Computed values

ZrTe2 [P-3m1], sheet, 3 layers; PBE+D3(BJ); electron work function: 4.89 eV
CaPd2As2(100) surface [I4/mmm], 4.3 Å film; PBEsol; electron work function: 4.17 eV